ordered Mg0.5Hg0.25Zn0.25Te0.5S0.5 (No. 42) was studied in HSE06 (remark: doubtful: it includes the strain energy of another functional's geometry), where its alloy formation enthalpy from the I-42m parent compounds Mg2HgZnS4 and Mg2HgZnTe4 equals 42.94 meV per atom.